cadmium chloride (CdCl2) (R-3m), ultrathin sheet, 1 layer thick by HSE06@PBE → conduction band minimum below the vacuum level 3.70 eV